Calculated properties

According to HSE06+rVV10 on r²SCAN+rVV10 geometries, one Mn atom on free-standing pristine monolayer InSe (remark: not checked against measurements; the top is a crossing of two electronic states; may not be converged; a trap on the path costs more to leave) has a cross-layer diffusion barrier starting at the landing site of 0.40 eV.
At the rev-vdW-DF2 on r²SCAN+rVV10 geometries level, single Y atom on free-standing graphene with a C monovacancy whose 3 edge atoms are substituted by N (remark: not checked against measurements; the highest hop lies on one face, not in the crossing; leaving the opening costs more) shows a cross-layer diffusion barrier starting at the landing site of 3.22 eV.
According to rev-vdW-DF2 on r²SCAN+rVV10 geometries, a single Ru adatom on free-standing pristine monolayer 1H-MoS2 under 6% biaxial tensile strain (remark: not checked against measurements; may not be converged; a trap on the path costs more to leave; assumes that the spin changes freely) has a cross-layer diffusion barrier starting at the landing site of 0.23 eV.
At the r²SCAN+rVV10 level, one Cu atom on free-standing pristine monolayer 1T-ZrS2 (remark: not checked against measurements; may not be converged) shows a cross-layer diffusion barrier starting at the landing site of 2.60 eV.
According to rev-vdW-DF2 on r²SCAN+rVV10 geometries, a single Al adatom on free-standing pristine monolayer 1H-MoS2 under 6% biaxial tensile strain (remark: not checked against measurements) has a cross-layer diffusion barrier starting at the landing site of 1.75 eV.
According to HSE06+rVV10 on r²SCAN+rVV10 geometries, one Mo atom on a free-standing octahedral (1T) HfSe2 monolayer missing one Se atom from the upper face and a nearest Se atom from the lower face (remark: not checked against measurements; may not be converged; the empty opening is metastable) has a cross-layer diffusion barrier starting at the landing site of 1.05 eV.
According to r²SCAN+rVV10, one Cs atom on free-standing pristine monolayer 1H-MoTe2 (remark: not checked against measurements) has a cross-layer diffusion barrier starting at the landing site of 7.36 eV and an energy barrier for passing through the monolayer from its lowest-energy site of 7.40 eV.
According to r²SCAN+rVV10, one Cs atom on free-standing pristine graphene (remark: not checked against measurements) has a cross-layer diffusion barrier starting at the landing site of 19.30 eV.
At the RPBE on r²SCAN+rVV10 geometries level, one Cr atom on a free-standing octahedral (1T) ZrS2 monolayer missing one S atom from the upper face and a nearest S atom from the lower face (remark: not checked against measurements; the empty opening is metastable) shows a cross-layer diffusion barrier starting at the landing site of 1.15 eV.
At the rev-vdW-DF2 on r²SCAN+rVV10 geometries level, one V atom on free-standing monolayer 1T-HfS2 with two S vacancies, one in each face and as close as they can be (remark: not checked against measurements) shows a cross-layer diffusion barrier starting at the landing site of 1.50 eV.
At the HSE06+rVV10 on r²SCAN+rVV10 geometries level, isolated Pt atom on a suspended pristine 1T-PtS2 monolayer (remark: not checked against measurements) shows a cross-layer diffusion barrier starting at the landing site of 3.19 eV.
At the rev-vdW-DF2 on r²SCAN+rVV10 geometries level, single Cu atom on freestanding monolayer 1H-WSe2 with an O_Se substitutional defect in the upper face (remark: not checked against measurements) shows a permeation barrier through the sheet from the upper side, relative to the adsorption site where the atom lands of 2.63 eV and an energy barrier for penetration through the sheet from below, measured from the landing site of 2.60 eV.
At the RPBE on r²SCAN+rVV10 geometries level, one vanadium atom on a suspended hexagonal BN single layer with one nitrogen monovacancy (remark: not checked against measurements; the top is a crossing of two electronic states; a trap on the path costs more to leave; from below, a trap on the path costs more to leave; assumes that the spin changes freely; leaving the opening costs more) shows a permeation barrier through the sheet from the upper side, relative to the adsorption site where the atom lands of 1.68 eV and an energy barrier for penetration through the sheet from below, measured from the landing site of 1.68 eV.
At the HSE06+rVV10 on r²SCAN+rVV10 geometries level, single Sr atom on freestanding monolayer 1H-MoS2 with one Mo and its six coordinating S atoms removed (remark: not checked against measurements; the empty opening is metastable; leaving the opening costs more) shows a cross-layer diffusion barrier starting at the landing site of 1.09 eV.
According to RPBE on r²SCAN+rVV10 geometries, one Na atom on a substrate-free 1T-PtS2 single layer with an isolated S vacancy in the upper atomic plane of S (remark: not checked against measurements) has a permeation barrier through the sheet from the upper side, relative to the adsorption site where the atom lands of 3.21 eV and an energy barrier for penetration through the sheet from below, measured from the landing site of 3.09 eV.
At the r²SCAN+rVV10 level, lone Ru atom on a substrate-free pristine 1H-MoTe2 single layer (remark: not checked against measurements; a trap on the path costs more to leave) shows a cross-layer diffusion barrier starting at the landing site of 0.66 eV.